formula, space group, system, functional, remark, result
ZnAlPS, No. 160, -, r²SCAN, -, formation energy -0.9 eV/atom
Ca₃CePt₄, No. 139, -, r²SCAN, the magnetic order is undecided, net magnetic moment 0.1 μB/atom
BaMg₄₀Zn₇N₃₂, No. 44, (121) surface plane, r²SCAN, perhaps lowered by a distortion, surface energy 1.2 J/m2
La₂Ir₂Be, No. 15, -, r²SCAN, -, shear modulus 24 GPa; Young's modulus 68 GPa